Computed values

binary-encounter-Bethe (BEB) theory on Hartree-Fock orbitals with an ωB97M-V threshold run on gaseous InH3(NCMe), name: (acetonitrile)trihydridoindium (remark: this method missed its lab check) finished: total electron-impact ionization cross section at the peak = 11.4 Å²
binary-encounter-Bethe (BEB) theory on Hartree-Fock orbitals with an ωB97M-V threshold run on gaseous SiHClI, name: chloroiodosilyl radical (remark: this method missed its lab check) finished: total electron-impact ionization cross section at the peak = 11.7 Å²
binary-encounter-Bethe (BEB) theory on G0W0 levels//ωB97X-D3(BJ) run on gaseous GaMe2(Me-amd), name: (N,N'-dimethylacetamidinato)dimethylgallium (remark: this method missed its lab check) finished: total electron-impact ionization cross section at the peak = 25.5 Å²
binary-encounter-Bethe (BEB) theory on G0W0 levels//ωB97X-D3(BJ) run on gaseous SnMe3(NEt2), name: (diethylamido)trimethyltin (remark: this method missed its lab check) finished: total electron-impact ionization cross section at the peak = 28.8 Å²
binary-encounter-Bethe (BEB) theory on G0W0 levels//ωB97X-D3(BJ) run on gaseous CrO2(OEt)2, name: diethoxodioxochromium (remark: not checked against measurements) finished: total electron-impact ionization cross section at the peak = 21.1 Å², electron energy at which the ionization cross section peaks = 87 eV
binary-encounter-Bethe (BEB) theory on G0W0 levels//ωB97X-D3(BJ) run on gaseous GaCl3(PH3), name: trichloro(phosphine)gallium (remark: this method missed its lab check) finished: total electron-impact ionization cross section at the peak = 17.6 Å²
binary-encounter-Bethe (BEB) theory on G0W0 levels//ωB97X-D3(BJ) run on gaseous IrF(CO), name: carbonylfluoroiridium (remark: not checked against measurements) finished: total electron-impact ionization cross section at the peak = 10.4 Å², electron energy at which the ionization cross section peaks = 88 eV
binary-encounter-Bethe (BEB) theory on Hartree-Fock orbitals with an ωB97M-V threshold run on gaseous GeOBr2, name: dibromooxogermanium (remark: this method missed its lab check) finished: total electron-impact ionization cross section at the peak = 11.3 Å²
binary-encounter-Bethe (BEB) theory on G0W0 levels//ωB97X-D3(BJ) run on gaseous AlCl2(PH3), name: dichloro(phosphine)aluminium (remark: this method missed its lab check) finished: total electron-impact ionization cross section at the peak = 15.4 Å²